| Crystal | Space group | Case | Method | Remark | ΔE_sub [eV] |
|---|---|---|---|---|---|
| Y₄InS₂ | #11 | Ga-on-In substitution (Ga(In)), 1/4 substitution | r²SCAN-L | doubtful: it includes the strain energy of another functional's geometry | -0.14 |
| α-Ge₃N₄ | - | Zn-on-Ge substitution (Zn(Ge)) (site 1 of 2), 1/12 substitution | HSE | - | 4.20 |
| LaIrAl₂ | #160 | In-on-Al substitution (In(Al)) (site 2 of 2), 1/16 substitution | MACE-MPA-0 (machine-learned potential) | - | 0.48 |
| CsRb₂Au₃As₂ | #166 | Ag-on-Au substitution (Ag(Au)), 1/12 substitution | DFT-LDA | doubtful: it includes the strain energy of another functional's geometry | 0.26 |
| Ni₃Si | #194 | Al-on-Ni substitution (Al(Ni)), 1/18 substitution | PET-OMat-S (machine-learned potential) | - | -0.52 |
| Cd₂Zn₂SeTe₃ | #5 | I-on-Te substitution (I(Te)) (site 1 of 2), 1/12 substitution | PET-OMat-S (machine-learned potential) | - | 0.30 |
| Si₅C | #10 | As-on-Si substitution (As(Si)) (site 3 of 5), 1/20 substitution | MACE-MPA-0 (machine-learned potential) | - | -0.25 |
| TiV5Sb2 | P-4m2 | In substituting for Sb, 1 in 8 | HSE | doubtful: it includes the strain energy of another functional's geometry | 2.03 |
| A15 Nb₃Rh | - | Pd-on-Nb substitution (Pd(Nb)), 1/24 substitution | r²SCAN | - | 0.23 |
| K₂PbSeTe | #2 | Sn-on-Pb substitution (Sn(Pb)), 1/6 substitution | r²SCAN | - | 0.11 |
| MgCu5 | F-43m | Zn substituting for Mg, 1 in 4 | AM05 | doubtful: it includes the strain energy of another functional's geometry | 0.64 |
| In₄NAs₃ | #115 | Si-on-N substitution (Si(N)), 1/4 substitution | SevenNet-0+D3(BJ) (machine-learned potential) | - | -0.06 |
| TaW3N4 | Pmm2 | Mo substituting for W (site 2 of 3), 1 in 12 | MACE-MPA-0 (machine-learned potential) | - | -0.30 |
| hexagonal GeSb₄Te₇ | - | Ni-on-Ge substitution (Ni(Ge)), 1/4 substitution | PET-OMat-S (machine-learned potential) | doubtful: it includes the strain energy of another functional's geometry | 0.70 |
| Zn₃Mo₂O₉ | #11 | Bi-on-Mo substitution (Bi(Mo)) (site 2 of 2), 1/4 substitution | HSE | doubtful: it includes the strain energy of another functional's geometry | 8.62 |
| MgIn₂GeN₄ | #121 | Zn-on-Mg substitution (Zn(Mg)), 1/4 substitution | MACE-MPA-0 (machine-learned potential) | - | 1.62 |
| Al | #139 | Mg on a lattice site (Mg(Al)), 1/36 substitution | r²SCAN | - | 0.15 |
| K₅PdO₂Br | #123 | Ca-on-K substitution (Ca(K)) (10-fold site), 1/20 substitution | r²SCAN | - | -0.56 |
| stannite Cu2ZnGeS4 | I-42m | Sc substituting for Cu, 1 in 8 | GGA-PBEsol | - | -1.04 |
| TlTe | #15 | Bi-on-Tl substitution (Bi(Tl)), 1/16 substitution | DFT-LDA | doubtful: it includes the strain energy of another functional's geometry | 0.64 |
| Ti2Co3Al | Cmmm | Zr substituting for Ti, 1 in 8 | r²SCAN | - | 0.69 |
| CuAlSSe | #24 | Ga-on-Al substitution (Ga(Al)), 1/8 substitution | HSE | doubtful: it includes the strain energy of another functional's geometry | 0.86 |
| Li₂PdTeO₆ | #146 | Sb-on-Te substitution (Sb(Te)), 1/4 substitution | GGA-PBEsol | - | 0.38 |
| SrLu₂O₄ | #141 | S-on-O substitution (S(O)), 1/16 substitution | HSE | doubtful: it includes the strain energy of another functional's geometry | 2.69 |
| thortveitite-type Sc₂Ge₂O₇ | - | Si-on-Ge substitution (Si(Ge)), 1/6 substitution | r²SCAN+D3(BJ)-ATM | - | -3.68 |
| Ga₄AlP₂Sb₃ | #160 | Zn-on-Ga substitution (Zn(Ga)) (site 3 of 4), 1/16 substitution | rMS-RPBEl | doubtful: it includes the strain energy of another functional's geometry | 0.19 |
| Sc3Sb2Te | C2/m | Sn substituting for Sb, 1 in 10 | GGA-PBEsol | - | 0.71 |
| Ti₆FeIn₂ | #189 | Hf-on-Ti substitution (Hf(Ti)) (13-fold site), 1/18 substitution | GGA-PBEsol | - | 0.05 |
| TiNiAl₂ | #156 | Zn-on-Ni substitution (Zn(Ni)), 1/9 substitution | r²SCAN | - | 0.84 |
| Fe3C-type Pt₃Si | - | Cu-on-Pt substitution (Cu(Pt)) (site 2 of 2), 1/24 substitution | GGA-PBEsol | - | 0.46 |
| chalcopyrite CuInS₂ | - | Ta-on-Cu substitution (Ta(Cu)), 1/8 substitution | GGA-PBEsol | - | 2.51 |
| AlB₂ | #164 | Nb-on-Al substitution (Nb(Al)), 1/18 substitution | HSE | - | -1.98 |